Simulation summary

Compound & Symmetry & Case & Functional & Result \\
\hline
Sr$_2$W$_2$N$_5$ & Ima2, orthorhombic & gap: HSE06, wavelength: 365, period: 100, width: 30, height: 150 & r2SCAN, with independent particles & n (film, λ = 365 nm) 3.05; thin-film extinction coefficient (k) at λ = 365 nm 1.68 \\
In$_5$Bi$_3$ & I4/mcm, tetragonal & - & r2SCAN+rVV10 & bulk modulus B 48 GPa \\